DFT results

4H-SiC (P63mc), B on Si's site next to interstitial C, 4H polytype, charge 0, Cs symmetry, local vibrational mode: the highest of 5, shared by the defect's B and C | r²SCAN | ¹²C→¹³C isotope shift of the harmonic frequency for the defect's C atom -27.6 cm^-1 | change in harmonic wavenumber when the defect's boron-11 atom is replaced by boron-10 32.4 cm^-1
ferroelectric orthorhombic HfO2, H(i)–V(O), charge +1, at a 3-fold site of O, C1 symmetry, local vibrational mode: the highest of 3 | r²SCAN (remark: the H fills the vacancy) | Δω_harm (H→D at the defect) -369.4 cm^-1 | harmonic H/D frequency ratio with the defect's H replaced by D 1.392
beta-Si3N4 (P63/m), Ti on Si's site next to interstitial H, charge -2, Cs symmetry, local vibrational mode: the highest of 7 | r²SCAN | harmonic wavenumber shift Δν for ¹⁵N-for-¹⁴N substitution at one nitrogen atom 2.12 Å from the defect's hydrogen -1.1 cm^-1
alpha-Al2O3 (R-3c), H(i)–Hf(Al), charge -2, C1 symmetry, local vibrational mode: the highest of 3, an asymmetric Al-H-Hf stretch | r²SCAN | Δω_harm (H→D at the defect) -529.4 cm^-1 | harmonic H/D frequency ratio with the defect's H replaced by D 1.400